{"formula": "Pt2NiSn", "sg": "P4/mmm", "xc": "DFT-r2SCAN", "EFG V_zz (Pt) [×10²¹ V/m²]": -17.7, "EFG asymmetry (Pt)": 0.42}
{"formula": "ZrTe3(10-1) [P2_1/m]/BiAlO3(11-20) [R3c] stack", "xc": "r2SCAN+rVV10 with HSE06 band edges", "remark": "this method failed a lab check: a barrier's change between two metals on one substrate", "n-type SBH [eV]": 0.44, "p-type SBH [eV]": 3.12}
{"formula": "D022 VPd3", "xc": "DFT-r2SCAN", "vibrational contribution to the free energy at 200 K [meV/atom]": 5}
{"formula": "IrPtSi2", "sg": "Pmc2_1", "xc": "DFT-r2SCAN", "EFG V_zz (Ir) [×10²¹ V/m²]": 14.9, "EFG asymmetry (Ir)": 0.27, "absolute value of the nuclear quadrupole coupling constant of iridium [MHz]": 293, "position of the highest-frequency peak in the iridium NQR spectrum [MHz]": 148, "EFG V_zz (Pt) [×10²¹ V/m²]": 13.3, "EFG asymmetry (Pt)": 0.76}